DFT results

trigonal Al₂InP₃ (P3m1), lattice parameters set to InAl₂As₃ values | GGA-PBEsol | elastic constant C33: 112.3 GPa | elastic constant C44: 34.39 GPa